When CdMgSSe(100) surface (space group Pmn21, #31) (film 6.2 angstroms in thickness) is calculated with HSEsol, the theoretical band gap is 3.18 eV.
When Co3CsO6 (space group C2/m, #12) is calculated with r2SCAN meta-GGA, the density of states within about 0.4 eV of the Fermi level is 0.514 states/eV per atom, the spin polarisation near the Fermi level is -81.44 % and the largest spin moment on one atom is 0.546 μB.
When the (10-10) surface of KRhSe2 (space group P-3m1) (6.6 Å film) is calculated with HSE06 hybrid DFT, the mean distance to the nearest neighbour is 2.610 Å, the distance between the film's outermost nuclei is 5.209 Å and the shortest distance between two atoms is 2.402 Å.
We ran PET-OMat-S (machine-learned potential) on Co2Rh2Mo3Ta (space group Fmm2, #42) and found that its transverse speed of sound in a polycrystal is 2.783 km/s and its elastic Debye temperature is 384.1 K.
We ran DFT (PBEsol) on Ti4N4SO (space group Cm, #8) and found that its bulk modulus is 63 GPa.
We ran HISS on Zn2SiGeP3Sb (space group P1) and found that its theoretical band gap is 1.83 eV.
When ordered InP0.6Sb0.4(100) surface (space group C2, #5) (film 4.8 angstroms in thickness) is calculated with r2SCAN meta-GGA, the surface energy is 0.85 J/m2.
We ran PET-MAD-S 1.6 (machine-learned potential) on InAuZr (space group F-43m, #216) and found that its formation energy is -0.55 eV/atom.
We ran DFT (PBEsol) on La2S3(010) surface (space group C2/m, #12) (film 18.9 angstroms in thickness) and found that its surface energy is 0.42 J/m2.
When In substituting for Sb in Yb4Rh7Sb6 (space group Im-3m) (1 in 24) is calculated with MACE-MPA-0 (machine-learned potential), the substitution energy is 0.82 eV.
We ran r2SCAN meta-GGA on the (001) surface of Zr2TiN2 (space group C2/m) (11.3 Å film) and found that its density of states within about 0.2 eV of the Fermi level is 0.538 states/eV per atom.
When CuYSrS3 (space group P21/m, #11) is calculated with SevenNet-l3i5 (machine-learned potential), the volume is 22.9 Å³/atom.